Computed values

* adsorbed Cl atom on the Cu(100) surface, Cl at its most stable site, 1.7 atoms/nm²: rev-vdW-DF2 vibrational frequency of Cl in the fixed host (lowest of three modes) 39 cm⁻¹, vibrational frequency of Cl in the fixed host (middle of three modes) 74 cm⁻¹, vibrational frequency of Cl in the fixed host (highest of three modes) 186 cm⁻¹